DFT results

Mn + Nb system (two neutral atoms in free space), lowest electronic state found, relative to the separated-atom limit | scalar-relativistic MP2 (remark: not checked against measurements; less sure, as one determinant describes the pair poorly) | E_int at R = 1.1 Å 48.81 eV
gas-phase reaction WF2(OH)⁻ → WF2⁻ + OH | ωB97M-V//ωB97X-D3(BJ) (remark: not checked against measurements; a ground state's spin is unsure) | dissociation energy (T = 0 K) 4.31 eV
monoclinic HfO2, mercury replacing hafnium, overall spin moment 1 μB when the defect charge is -3, 0 μB when it is -4, metastable arrangement when it is -4 | DD-r2SCAN (remark: one charge is never the lowest (negative U); such values missed their lab check) | vertical electron photoionization energy of the defect in charge state -4 3.12 eV
Al_Ti at the (011) twin boundary in C54 TiSi2, 1.13 nm² of boundary area per solute atom, cell axes in order of increasing length a, b, c | DFT-PBEsol (remark: not checked against measurements; the fracture surfaces are metastable) | Rice-Wang embrittlement energy per solute atom, signed negative for embrittlers and positive for cohesion enhancers, solute not redistributed after cleavage -1.93 eV
gas-phase reaction W((CH3)3CN)2(N(CH3)2)2 → WH((CH3)3CN)2(N(CH3)2) + CH3NCH2 | PBE0-D3(BJ) (remark: not checked against measurements) | enthalpy change for the reaction at 298 K 168.8 kJ mol⁻¹ | entropy of reaction at 298 K and 1 bar 178 J/(mol K)
bare Si(100) in the p(2×2) buckled-dimer reconstruction, F atom (bonded to Si of the surface) of reacted BF3 (split into BF2 (on Si) and F (on Si)), at a coverage of 0.85/nm² | HSE06 ΔSCF on r2SCAN+rVV10 geometries (remark: not checked against measurements; other products may be lower) | F 1s XPS chemical shift referenced to the F atom bonded to B in the free BF3 molecule -4.30 eV
gas-phase dissociative ionization e⁻ + Zr(OEt)3 → Zr(OEt)2⁺ + OEt + 2 e⁻ | B2GP-PLYP-D3(BJ)//ωB97X-D3(BJ) (remark: not checked against measurements; a structure keeps a stray imaginary mode) | reaction threshold energy from thermochemistry at 0 K 10.83 eV
polar orthorhombic (Pca21) HfO2 with uncompensated vacancies on 6.25% of the O sites, stress-free, Hf32O60 cell, uniform polarization reversal with oxygen crossing the cation planes, through Pbcm | DFT (LDA) (remark: the same calculation in r2SCAN+rVV10 missed its lab check; real films switch at far lower fields) | forward intrinsic coercive field (maximum-slope estimate from the switching path) 12.2 MV/cm | backward intrinsic coercive field (maximum-slope estimate from the switching path) 12.2 MV/cm
*CH3CCH → *CH3CC + *H on t-MoSi2(112) (tetragonal phase, Si-terminated) | r2SCAN+rVV10//rev-vdW-DF2 (remark: not checked against measurements; the surface itself rearranges) | reaction energy at infinite separation of the adsorbed species -0.35 eV
amorphous 2:1:1 indium-gallium-zinc oxide, Zn atom (bonded to 4 O; 2.95 Å from the defect) at interstitial H (charge +1; as a hydroxyl; nearest metals Ga at 2.4 Å, In at 2.7 Å, In at 2.8 Å, Ga at 2.9 Å and Zn at 3.0 Å) | DFT-r2SCAN (remark: such values missed their lab check; a learned potential made the glass) | C_Q(⁶⁷Zn) -25.0 MHz | EFG tensor asymmetry 0.67
N-terminated rock-salt TaN(111) barrier layer of 7 atomic planes between fcc Al(111) leads, bottom/middle/top, surface cell ratio 16:13:16, ε_max = 0.5%, in-plane rotation of close-packed rows between adjacent crystals 14° (lower interface), 14° (upper interface), leads co-oriented | DFT-r2SCAN (remark: an idealized interface) | interlayer gap between the TaN and the upper Al 1.85 Å | nearest-neighbour N–Al spacing (minimum) between the TaN and the overlying Al 1.86 Å | nearest-neighbour Ta–Al spacing (minimum) between the TaN and the overlying Al 3.26 Å
non-crystalline Si3N4 with 4.3 surface NH2 and 4.3 surface NH per square nanometer, reaction N-H* + Hf(NMe2)4 → N-Hf(NMe2)3* + HNMe2 (Hf(NMe2)4 = tetrakis(dimethylamido)hafnium) at a full inhibitor layer of HCOOH (bound by HCOOH + NH2* → CHO2* + NH3; 4.3 per nm²), 1.16 nm² supercell | rev-vdW-DF2//r2SCAN+rVV10 (remark: not checked against measurements; its edge-sharing tetrahedra may be unusually reactive; one patch of a glass that a learned potential made; the slab has a lower form) | final-state energy with products adsorbed, relative to reactants at infinite separation -1.01 eV
ferroelectric o-phase (Pca21) Hf0.5Zr0.5O2 (001) layer between two grounded Pt (110) contacts, 8 cation planes thick, ordered alloy, fcc Pt strained to fit the film, abrupt single-domain model, polarization counted from cubic fluorite, polarized from bottom to top, with one O moved from the film's outermost layer into the electrode at the bottom interface, one per 79 Å², neutral cell | r2SCAN+rVV10 (remark: not checked against measurements; the electrode is strained by up to 5.7%; an electrode reconstructed; the defect is spread over several sites; an unfinished lab check has two electrodes in the wrong order) | ΔE for O transfer (film → electrode) 2.21 eV
a-SiO2 with a surface OH coverage of 4.1 per nm², reaction [C5H12O2Si]H* + RuO4 → [C5H12O2Si]ORuO2(OH)* at a full inhibitor layer of trimethoxy(propyl)silane (bound by Si(nPr)(OMe)3 + H* → SiC5H13O2* + CH4O; 2.8 per nm²), less one molecule per cell,, 1.45 nm² supercell | r2SCAN+rVV10 (remark: one patch of a glass that a learned potential made; the slab has a lower form) | Bader partial charge on the reacting C atom in the transition-state structure 0.56 e | Bader partial charge on the reacting H atom in the transition-state structure 0.38 e
reaction Ru(tmm)(CO)3(g) → Ru(s) + 2 C2H2(g) + 3 CO(g) + H2(g), tmm: trimethylenemethane | r2SCAN+rVV10//rev-vdW-DF2 (remark: this method missed its lab check, putting depositions too far uphill) | ΔE_rxn (electronic) 7.49 eV | reaction Gibbs energy at 200 °C with all gaseous species at partial pressures of 1 bar 3.42 eV | reaction Gibbs energy at 300 °C with all gaseous species at partial pressures of 1 bar 2.68 eV | reaction Gibbs energy at 400 °C with all gaseous species at partial pressures of 1 bar 1.94 eV
the gas-phase dissociative ionization e⁻ + As(SiH3)2 → As(SiH3)⁺ (rearranged) + SiH3 + 2 e⁻ | ωB97M-V//ωB97X-D3(BJ) (remark: not checked against measurements) | reaction threshold energy from thermochemistry at 0 K 10.91 eV
2H-WSe2 [P63/mmc], Re on W's site | DD-RSH-CAM | most positive stable charge state 1 e
amorphous Al2O3 with 7.2 F per nm², surface F atom (bonded to 2 Al; 1.5 Å below the adsorbate-free surface's top heavy atom) beside reacted NF3 (split into NO (with O from the slab, with no bond to the surface) and 3 × F (on Al)), coverage 0.90 per nm² | r2SCAN on r2SCAN+rVV10 geometries (remark: one small patch, and a learned potential made the glass; the surface is metastable, as it has a lower form; other products may be lower) | atoms-in-molecules (AIM) charge on F in the ground state -0.88 e | Bader charge on core-ionised F, counting the hole's positive charge -0.05 e
the gas-phase dissociative ionization e⁻ + IrCl2 → IrCl + Cl⁺ + 2 e⁻ | PBE0-D3(BJ)//ωB97X-D3(BJ) (remark: not checked against measurements) | reaction threshold energy from thermochemistry at 0 K 16.99 eV
hydroxylated wurtzite ZnO(0001), with 5.6 bridging OH per nm², after adsorbing 3.7 HF per nm², 1.08 nm² cell | r2SCAN+rVV10 (remark: a rebuilt layer, which a real surface needn't reach; the polar slab has an unscreened field) | total number of ruptured back bonds in the cell 10
5-atom tungsten cluster on the (100) surface of copper, most stable horizontal arrangement | r2SCAN+rVV10 | minimum W–W distance within the cluster 2.31 Å | shortest distance to a surface Cu atom 2.48 Å | Q_Bader of the cluster 0.84 e | Σm_Hirshfeld over the cluster atoms (spin only) 2.0 Bohr magnetons | metal–support adhesion energy of the whole cluster, with the free cluster held in its adsorbed shape (positive if bound) 13.45 eV
gaseous MoH2(SiH3)Cp | ωB97M-V//ωB97X-D3(BJ) | ground-state spin multiplicity 3
perovskite-type SrTiO3/BaTiO3 superlattice with (110) interfaces, 3 and 1 cation planes in turn, stress-free, space group Pm, pseudocubic axes a ≤ b | DFT-PBEsol (remark: the same calculation in PBEsol on the r2SCAN+rVV10 structure missed its lab check; its symmetry isn't settled) | high-frequency dielectric constant along a 6.12 | relative permittivity at optical frequencies for E ∥ b 6.12 | optical-frequency dielectric constant for E ∥ c 6.21
ligand exchange reaction [Al(H2O)6]³⁺ + C2H3O2⁻ → [Al(C2H3O2)(H2O)5]²⁺ + H2O in water, ligand, in any protonation state: acetate | DLPNO-CCSD(T)/CBS//B3LYP-D4 plus ωB97M-V/SMD solvation with no outer waters (remark: the same calculation in ωB97M-V/SMD missed its lab check; the method's mean absolute error on like measurements is 9.5 log units) | base-10 logarithm of the binding constant K at 25 °C 13.7